Q: What does r²SCAN-L give for a MgIr₂In(110) slab (Fm-3m) (11.1 Å thick) (remark: doubtful)?
A: The average DOS within approximately ±0.2 eV of the Fermi level is 0.456 states/eV per atom.

Task: estimate the r²SCAN result for a Ba₄Sr₄Ca₅(101) slab (I4/m) (16.5 Å thick).
Answer: average nearest-neighbor distance 4.020 Å, distance between the top and bottom atomic planes of the slab 15.77 Å and separation of the closest pair of atoms 3.833 Å

Q: What does LDA give for the (010) surface of PdNi3 (C2/m) (7.7 Å film)?
A: The magnetic moment is 0.62 μB/atom.

Task: estimate the rVV10 result for Ge at the Ta position (13-fold site) in Ta₂Se (P4/nmm) (dopant: Ge, 25%).
Answer: average DOS within approximately ±0.4 eV of the Fermi level 0.544 states/eV per atom

Task: estimate the PBEsol result for the (100) surface of CrFe2Pd8 (C2/m) (13.2 Å film) (remark: not the ground state).
Answer: average DOS within approximately ±0.2 eV of the Fermi level 1.107 states/eV per atom, near-E_F spin polarization 5.56 % and largest atomic spin magnetic moment 3.360 μ_B

Q: What does r²SCAN+SOC give for Y₇Sc₇Te₂Se₁₂ (R3) (well-separated dopants)?
A: The average DOS within approximately ±0.4 eV of the Fermi level is 0.568 states/eV per atom.

Q: What does r²SCAN+D3(BJ) give for a neutral Zr-on-Te antisite (site 4 of 7) in HfZr3STe7 (P3m1) (48-atom cell)?
A: The average DOS within approximately ±0.4 eV of the Fermi level is 0.368 states/eV per atom.

Task: estimate the EV93 result for the (110) surface plane of zinc carbodiimide (ZnCN₂) (I-42d) (15.5 Å thick).
Answer: VBM depth below vacuum 5.63 eV

Q: What does r²SCAN+D3(BJ) give for a neutral Au self-interstitial in ScAuO₃ (Cmmm) (vs. pure elements, 30 atoms/cell)?
A: The formation energy E_f is 3.76 eV.

Q: What does PET-OMAD-S (machine-learned potential) give for a neutral Si-on-Mg antisite in MgLaAgSi2 (I-4m2) (25-atom cell, from the pure elements)?
A: The formation energy E_f is 0.97 eV.

Task: estimate the TASK result for WSSe (Pm).
Answer: conduction-band effective mass 0.53 m_0

Task: estimate the PBEsol result for a (100)-oriented film of RuIn₃ (~10 Å thick, outermost In replaced by Tl).
Answer: magnetic moment 0.07 μB/atom

Task: estimate the LDA result for a Ta₂Co₃Au₂(0001) slab (R-3m) (6.6 Å thick).
Answer: average DOS within approximately ±0.2 eV of the Fermi level 1.009 states/eV per atom, near-E_F spin polarization -26.73 % and largest atomic spin magnetic moment 0.785 μ_B

Q: What does HSE06 give for ordered InAs₀.₅Sb₀.₅ (I-42d)?
A: The ΔE_f is -0.29 eV/atom.

Q: What does r²SCAN give for In₃Ga₄As₇ (R3)?
A: The lattice parameter a is 10.95 Å and the lattice constant c is 10.14 Å.

Task: estimate the HSE06 result for the (110) surface of YAgS2 (C2/m) (11.5 Å film).
Answer: calculated minimum direct band gap 3.269 eV

Q: What does r²SCAN give for a neutral vanadium-on-Se antisite in a sheet of vanadium(IV) selenide (VSe₂) (periodic cell with 36 atoms) (remark: doubtful)?
A: The E_vac − E_F is 5.35 eV.

Task: estimate the PBEsol result for hexagonal gadolinium(III) oxide.
Answer: calculated E_gap 2.98 eV
Experiment gives Gd2O3 (Ia-3) a band gap of 5.2 eV.

Task: estimate the GW (G0W0 from r²SCAN) result for a ZrHgS₂(11-20) slab (R-3m) (7.2 Å thick).
Answer: calculated E_gap 2.91 eV

Q: What does PBEsol give for WRuIr₂O₈ (Cmm2)?
A: The average DOS within approximately ±0.4 eV of the Fermi level is 0.500 states/eV per atom.

Task: estimate the HSE06 result for a neutral Al-on-Zn antisite in LaZnAl (Pnma) (vs. pure elements, 24 atoms/cell) (remark: doubtful: it includes the strain energy of another functional's geometry).
Answer: formation energy E_f 0.01 eV

Task: estimate the LDA+U result for TiVO4 (P21/m).
Answer: magnetic moment 0.17 μB/atom

Q: What does PBEsol give for an Y₃Se₂S₂(001) slab (C2/m) (13.6 Å thick)?
A: The average DOS within approximately ±0.2 eV of the Fermi level is 0.257 states/eV per atom.

Q: What does HSE06 give for a Zn₂VO₄(100) slab (C2/m) (10.2 Å thick)?
A: The largest atomic spin magnetic moment is 0.865 μ_B.